Calculated properties

Calculations on a free-standing HfO<sub>2</sub> slab (parent phase: tetragonal P42/nmc, orientation: (101), cation layers: 4) (indexed on a 3.6 × 3.6 × 5.2 Å cell, bare) with r²SCAN+rVV10 (remark: not checked against measurements) yield a mean cation–O bond length for 3-coordinate O at the surface of 2.22 Å, an average Bader charge of 3-fold coordinated surface O of -1.34 e, a mean cation–O bond length for 4-coordinate O at the surface of 2.19 Å and an average Bader charge of 4-fold coordinated surface O of -1.33 e.
Calculations on the symmetric tilt boundary on the (11-25) plane of hcp osmium, rotation axis [1-100] with LAK + Landauer transport (remark: the same calculation in r2SCAN missed its lab check) yield a specific resistance of 0.934 fΩ m², an electron reflection coefficient R (mean) of 57.6 % and a ballistic Landauer conductance per unit area of 0.6160 ×10¹⁵ S/m².
With CCSD(T)//ωB97X-D3(BJ), we obtain for gaseous GeMe2(OH)2 (name: dihydroxydimethylgermane) (remark: not checked against measurements) a vertical ionization potential of 10.64 eV and an adiabatic ionization energy of 9.65 eV.
Calculations on AlH<sub>2</sub>(acac) adsorbed on the Ni(111) surface (acac: acetylacetonate) with detailed balance with unit sticking on r²SCAN+rVV10//rev-vdW-DF2 (remark: the same calculation in rev-vdW-DF2 missed its lab check on binding energies; a bond is so stretched that an adsorbate may be little more than its pieces; a pose with a barely broken bond is lower; some starts fell apart, so it may be short-lived) yield a log10 k<sub>des</sub>(200 °C) in s⁻¹ of -7.7, a log10 k<sub>des</sub>(300 °C) in s⁻¹ of -3.1 and a log10 k<sub>des</sub>(400 °C) in s⁻¹ of 0.1.
With r²SCAN+rVV10, we obtain for the reaction Ru(tmm)(CO)3 → Ru(tmm)(CO)2* + CO (Ru(tmm)(CO)3 = tricarbonyl(trimethylenemethane)ruthenium) on non-crystalline Al<sub>2</sub>O<sub>3</sub> with an areal fluorine density of 7.2 atoms nm⁻² (1.11 nm² cell) (remark: this method missed its lab check on barriers; one patch of a glass that a learned potential made; the slab has a lower form) a ΔE‡ (from the adsorbed state) of 1.60 eV and an apparent activation energy relative to the separated reactants of 0.49 eV.
Calculations on CCNC adsorbed on CoAl(110) exposing both Al and Co atoms with rev-vdW-DF2 yield a net adsorbate charge (Bader partitioning of the electron density) of -1.61 e, a ΔΦ upon adsorption (1 adsorbate per 0.91 nm²) of 0.34 eV and a harmonic ν<sub>max</sub> of the adsorbate of 1765 cm-1.
Calculations on the aqueous GeH<sub>2</sub>(SiH<sub>3</sub>)-SiH<sub>3</sub> + NH<sub>3</sub> reaction (Ge–Si cleavage, SiGe cluster model) (3 further explicit waters, etchant at 1 mol/L, direct path with no adduct) with ωB97M-V/SMD//B3LYP-D4 (remark: this method missed its lab check; ωB97M-V's barriers for Ge and SiGe are far above those from measured etch rates) yield a contribution of the gas-phase electronic energy to Δ‡G at T = 25 °C of 145.2 kJ mol⁻¹, a solvation part of ΔG<sub>act</sub> (continuum model, T = 25 °C) of -13.5 kJ mol⁻¹, a vibrational zero-point term in the activation Gibbs energy at T = 25 °C of -8.7 kJ mol⁻¹, a thermal enthalpy contribution to the Gibbs free energy of activation at 25 °C of -1.7 kJ mol⁻¹ and an entropic component of the activation free energy (−TΔS, 25 °C) of 54.7 kJ mol⁻¹.
With ωB97M-V//ωB97X-D3(BJ), we obtain for the gas-phase dissociation AlMe2(iPr)⁺ → AlMe(iPr) + CH3⁺ (remark: not checked against measurements) a dissociation energy (T = 0 K) of 5.45 eV.
With PBEsol on rescaled r²SCAN geometries, we obtain for interstitial fluorine in WN (Pm-3m) (F takes a site of N and pushes that atom out, under 1 bar of F2, if no compound forms) (remark: not checked against measurements; the lowest interstitial has a host atom off its site, which may take a high barrier to reach; in the undisturbed crystal it would dissolve less, bind to vacancies much more strongly and perhaps move faster; beyond the dilute limit, so only a formal value) a base-10 logarithm of the solid solubility of fluorine at 100 °C in atoms per matrix atom of 5.3, a base-10 logarithm of the solid solubility of fluorine at 400 °C in atoms per matrix atom of 1.2 and a base-10 logarithm of the solid solubility of fluorine at 800 °C in atoms per matrix atom of -0.7.
Calculations on gaseous IrOI2⁺ (singlet, cation of: diiodooxoiridium) with ωB97X-D3(BJ) (remark: a ground state's spin is unsure) yield a harmonic frequency 1 of 6 (lowest to highest) of 70 cm-1, a harmonic frequency 2 of 6 (lowest to highest) of 128 cm-1, a harmonic frequency 3 of 6 (lowest to highest) of 167 cm-1, a harmonic frequency 4 of 6 (lowest to highest) of 248 cm-1, a harmonic frequency 5 of 6 (lowest to highest) of 263 cm-1 and a harmonic frequency 6 of 6 (lowest to highest) of 1089 cm-1.
Calculations on the gas-phase reaction P(NMe2)3 → PH(NMe2)2 + MeN=CH2 with r²SCAN-D4//PBE0-D3(BJ) (remark: not checked against measurements) yield a one-step activation enthalpy at 298 K of 241.5 kJ mol⁻¹.
With ωB97M-V//ωB97X-D3(BJ), we obtain for the gas-phase dissociative electron attachment e⁻ + Se(SH)2 → Se(SH)⁻ + SH (remark: not checked against measurements) a thermodynamic energy threshold E<sub>thr</sub> at 0 K of 0.21 eV.